Computed values

Formula	System	Functional	Remark	⁷¹Ga quadrupole coupling constant (C_Q) [MHz]
low-density a-InGaZnO4 (ρ = 5.53 g/cm³)	Ga atom (bonded to 4 O; to 5 O without the defect; 2.45 Å from the defect) at an O vacancy holding one H (charge -1; as H on metal; the missing O was bonded to 1 In, 2 Ga and 1 Zn; nearest metals Ga at 1.8 Å, In at 2.5 Å, Ga at 2.5 Å, Zn at 2.7 Å and Zn at 2.9 Å)	HSE06 on r2SCAN geometries	such values missed their lab check; a learned potential made the glass; it may ionize in a larger cell; metals trap two of the electrons, and in HSE06 such forms are almost never as stable as charge +1; includes a lasting rearrangement of the glass	20.5